DFT results

niobium disulfide, two-dimensional crystal
functional: LDA
near-Fermi-level density of states (DOS, window half-width ≈ 0.4 eV): 0.498 states/eV per atom

ordered PtS0.5SeTe0.5 in P3m1
functional: rev-vdW-DF2
near-Fermi-level density of states (DOS, window half-width ≈ 0.4 eV): 0.303 states/eV per atom

ordered Mo3Ga0.5Al0.5 in Pm-3
functional: PBE
near-Fermi-level density of states (DOS, window half-width ≈ 0.4 eV): 0.438 states/eV per atom

Ga2LiPd in Fm-3m, Ge replacing Ga, 1 in 16
functional: PBE
near-Fermi-level density of states (DOS, window half-width ≈ 0.4 eV): 0.266 states/eV per atom

ZrAl3-type Pd3Tl in I4/mmm, neutral H interstitial, 32-atom cell
functional: BLYP
near-Fermi-level density of states (DOS, window half-width ≈ 0.4 eV): 0.359 states/eV per atom

CNb2Sn MAX phase in P63/mmc, O replacing C, 12.5% O
functional: r2SCAN
near-Fermi-level density of states (DOS, window half-width ≈ 0.4 eV): 0.482 states/eV per atom

N5Ti4Zr4 in P-4m2, C replacing N (next to 2 Ti and 4 Zr), 20% C
functional: r2SCAN
near-Fermi-level density of states (DOS, window half-width ≈ 0.4 eV): 0.549 states/eV per atom

ordered Hf0.2Zr0.8 in P-6m2, neutral Zr-on-Hf antisite defect, 40-atom cell
functional: WC
near-Fermi-level density of states (DOS, window half-width ≈ 0.4 eV): 1.171 states/eV per atom

2H-TaS2 in P63/mmc
functional: PBE+D3(BJ)
remark: doubtful
near-Fermi-level density of states (DOS, window half-width ≈ 0.4 eV): 0.615 states/eV per atom

CaSb2Zn2 in P-3m1
functional: PBEsol
near-Fermi-level density of states (DOS, window half-width ≈ 0.4 eV): 0.069 states/eV per atom

Al4C5Zr2 in R-3m, Cd replacing Al (site 2 of 2), 25% Cd
functional: SCAN
near-Fermi-level density of states (DOS, window half-width ≈ 0.4 eV): 0.329 states/eV per atom

Co3Fe3Si2 in R3m
functional: PBEsol
near-Fermi-level density of states (DOS, window half-width ≈ 0.4 eV): 0.608 states/eV per atom
spin polarization ratio near the Fermi energy: -20.08 %
maximum site-projected spin moment: 2.690 μB